Lu (P63/mmc), -1% uniaxial strain along [0001] by PET-OMAD-S (machine-learned potential) => energy relative to the unstrained cell 0.761 meV/atom, uniaxial stress, positive in tension -0.901 GPa
Mo2CoNi (Pmmm) by GGA-PBEsol => density of states within about 0.2 eV of the Fermi level 0.770 states/eV per atom, mean Fermi velocity 3.557 10⁵ m/s, shear modulus (Hill average) 125.1 GPa, Young's modulus (Hill average) 325.6 GPa, Drude plasma energy (mean over directions) 5.859 eV, resistivity times mean free path, ρλ (mean over directions) 8.309 10⁻¹⁶ Ω m²
w-BN by revPBE+D3(BJ) => mean electron mass 0.58 m_e
HfZr2NbN4 (P-6m2) by PET-MAD-S 1.6 (machine-learned potential) => volume 11.5 Å³/atom